First-principles data

Formula	Space group	System	Method	Remark	Result
a parallel bilayer of GaSe-type AlSe on GaSe sliding from AbbA BccB to AbbA CaaC stacking	-	sites lettered from the bottom, anions in capitals, strained to a common lattice	DFT (LDA)	not checked against measurements	lattice constant 3.701 Å; change in the electrostatic potential step (vacuum above minus below) 31.5 mV; switchable 2D polarization (half the magnitude of the change in the vertical dipole per area) 0.139 pC/m; sliding barrier (out of AbbA CaaC stacking) 13.76 meV per unit cell; sliding barrier per area (out of AbbA CaaC stacking) 1.160 meV/Å²; sliding barrier (out of AbbA BccB stacking) 12.81 meV per unit cell
pristine rutile GeO2(110) after substitution of 2 Cl for each of 5.6 O/nm²	-	reaction O(surface) + Cl2(g) → 2 Cl(surface) + 1/2 O2(g), 1.07 nm² surface cell	HSE06//r2SCAN+rVV10	not checked against measurements; a rebuilt layer, which a real surface needn't reach; sensitive to the slab's thickness	mean reaction energy (from zero up to this coverage) -0.14 eV
vapor-phase ligand metathesis of NiCl2 with Ga(CH3)3 giving Ni(CH3)Cl and Ga(CH3)2Cl	-	-	PW6B95-D3(BJ)//ωB97X-D3(BJ)	not checked against measurements	reaction enthalpy at 298 K 7.8 kJ/mol
MgZn7Se8	F-43m	interstitial W, an ordered alloy	r2SCAN with HSE06 band edges	a lower state may be missing; such peaks were too low in GaN	emission peak if radiative (hole capture at charge +1) 1.25 eV
4H-SiC	P63mc	Ti on Si's site next to interstitial C, 4H polytype, charge +1, spin 1/2, on the quasi-cubic site of Si, about Cs symmetry, nucleus: Si with 4 C at 1.86 to 1.93 Å, 4.54 Å from the atom with the most spin	PBEsol on HSE06 geometries	this charge is never the stable one	net spin on the atom (in its Voronoi cell) 0.022 electrons
amorphous In-Ga-Zn oxide (In:Ga:Zn = 3:1:2)	-	In atom (with a share of the trapped electrons; neighbours O at 2.16, 2.23, 2.27, 2.28 and 2.36 Å; nearest metal In at 3.05 Å; 1.74 Å from the defect) at an O vacancy with one H 2.0 Å away (charge -1; as H on metal; the missing O was bonded to 3 In; the metals nearest to the vacant site are In at 1.7 Å, In at 1.7 Å, In at 2.2 Å, Ga at 3.6 Å and Ga at 3.6 Å)	LAK on r2SCAN geometries	such values missed their lab check, which had only other elements; a learned potential made the glass; metals trap two of the electrons, and in HSE06 such forms are almost never as stable as charge +1	quadrupole coupling C_Q of ¹¹⁵In -161 MHz; field-gradient asymmetry η 0.59
diamond-cubic Ge	Fd-3m	vanadium (V, which isn't a vacancy) on Ge's site, at the measured lattice, charge -1, spin 1, about Td symmetry, nucleus: Ge with 3 Ge at 2.44 Å and 1 V at 2.47 Å, 2.47 Å from the atom with the most spin, mean of 4 alike	DFT-HSE06	the isotropic part lacks core polarization	isotropic ⁷³Ge hyperfine coupling a 26.6 MHz; axial ⁷³Ge hyperfine coupling b (A∥ = a + 2b) 1.11 MHz
V adatom on free-standing single-layer 1H-MoS2 containing three empty S columns about one ring	-	-	HSE06+rVV10 on r2SCAN+rVV10 geometries	not checked against measurements; leaving the opening costs more	barrier to pass through the sheet from where it lands 1.45 eV
AlOs	Pm-3m	interstitial N atom paired with an Os vacancy	DFT-PBEsol	not checked against measurements; a lower pair with a displaced host atom isn't counted	formation energy relative to that of N's most stable site (extreme Os-rich limit, where a native defect costs no energy) 1.52 eV; formation energy relative to that of N's most stable site (extreme Al-rich limit, where a native defect costs no energy) 0.44 eV; formation energy relative to that of N's most stable site (chemical potentials midway between their two extremes) 0.98 eV
hydroxylated α-cristobalite SiO2(101) (single silanols, 4.9 OH/nm²)	-	band of the bend of OH bonded to Si (mixed with the motion of the slab's own bonds; the 3rd highest in wavenumber of 3 such; one mode per cell) at the reacting site after the step Ge-O-H* + HfCl4 → Ge-O-HfCl3* + HCl (earlier: GeCl4 binds at O-H and loses Cl as HCl, then H2O replaces the grafted group's Cl with OH, releasing HCl (three times)), cell area 1.6 nm²	DFT-PBEsol	not checked against measurements; the product may have lower forms; less sure, as it couples to atoms that were held; rough, from few k-points	infrared intensity (per cell, summed over both in-plane directions) 5.6 km/mol
hydroxylated monoclinic (-111) HfO2 with surface densities of 2.3 × 10¹⁴ cm⁻² terminal OH, 2.3 × 10¹⁴ cm⁻² bridging OH and 2.3 × 10¹⁴ cm⁻² H2O	-	O atom (bonded to H and C; donating an H bond to O) of intact adsorbed HCOOH, coverage 0.76 × 10¹⁴ cm⁻²	HSE06 ΔSCF on r2SCAN+rVV10 geometries	its lab check passed, but had no case like this; at best metastable, as a reacted form is lower	core-level O 1s binding energy (from the vacuum level of the adsorbate-free surface, calibrated to one measured line) 538.20 eV; core-level O 1s binding-energy shift (relative to the substrate's own line) 3.48 eV
bare NiO(100) surface	-	etch step *OH + *OH → *O + H2O(g) (H2O forming from OH and a neighbouring OH; once the site has reacted with 2 HBr), 1.38 nm² surface cell	transition-state theory on RPBE//r2SCAN+rVV10	not checked against measurements; no Hubbard U; the initial surface may have a lower form	log10 of the rate constant of crossing the barrier in s⁻¹ (25 °C) -0.9; log10 of the rate constant of crossing the barrier in s⁻¹ (250 °C) 5.2; log10 of the rate constant of crossing the barrier in s⁻¹ (600 °C) 8.4